First-principles data

With DFT (PBE), we obtain for a (100)-oriented surface of CdZnTe$_{2}$ (space group Pmn2$_{1}$, #31) (slab thickness = 6.8 Å) an electron affinity of 3.58 eV.